Calculated properties

* hydroxyl-covered monoclinic HfO2(001) with a bridging OH density of 7.6 × 10¹⁴ cm⁻², surface Hf atom (bonded to 6 O and H; 1.1 Å below the adsorbate-free surface's top heavy atom) beside reacted B2H6 (rearranged), coverage 0.95 per nm²: HSE06 ΔSCF on r2SCAN+rVV10 geometries (remark: its lab check passed, but had no case like this; other products may be lower; less sure for a transition metal in a compound) Hf 4f7/2 chemical shift referenced to the substrate's own Hf 4f7/2 line 0.29 eV